{"formula": "Ba3O5Si", "sg": "I4/mcm, no. 140", "case": "Mo-on-Si substitution (Mo_Si), 1 in 4", "xc": "HSE06", "a [Å]": 7.283, "unit-cell edge length c [Å]": 11.58, "mean distance between the dopant and its 4 nearest neighbours [Å]": 1.880, "relative variation of the volume per atom [%]": 2.452}